Computed values

An H atom (neighbours Zn at 1.62 Å (which has 3 O), Zn at 1.68 Å (3 O); nearest O at 2.51 and 2.55 Å) at an O vacancy holding one H (charge 0; as H on metal; the missing O was bonded to 1 Ga and 2 Zn; nearest metals Zn at 1.6 Å, Zn at 2.0 Å, Ga at 2.3 Å, In at 3.1 Å and Ga at 3.4 Å) in amorphous phase of In-Ga-Zn-O with 5:1:3 cation stoichiometry was studied in r²SCAN (remark: not checked against measurements; a learned potential made the glass; it may ionize in a larger cell; this form is never the stable one in HSE06), where its ¹H isotropic hyperfine coupling constant equals 13.4 MHz, its weakest principal hyperfine coupling to the hydrogen-1 nucleus equals 12.6 MHz, its ¹H HFCC (intermediate-magnitude principal component) equals 12.7 MHz and its ¹H hyperfine interaction along the principal axis of strongest coupling equals 15.0 MHz.

An H atom (neighbours Ga at 1.66 Å (which has 2 O), In at 2.06 Å (4 O); nearest O at 2.54 and 2.75 Å) at an O vacancy holding one H (charge 0; as H on metal; the missing O was bonded to 1 In, 1 Ga and 1 Zn; nearest metals Ga at 1.3 Å, Zn at 2.2 Å, In at 2.3 Å, In at 3.1 Å and Ga at 3.5 Å) in InGaZnO4 quenched into the amorphous state at 270 K ps⁻¹ was studied in LAK on r2SCAN geometries (remark: not checked against measurements; a learned potential made the glass; it may ionize in a larger cell; this form is never the stable one in HSE06), where its ¹H isotropic hyperfine coupling constant equals 205 MHz, its weakest principal hyperfine coupling to the hydrogen-1 nucleus equals 200 MHz, its ¹H HFCC (intermediate-magnitude principal component) equals 203 MHz and its ¹H hyperfine interaction along the principal axis of strongest coupling equals 211 MHz.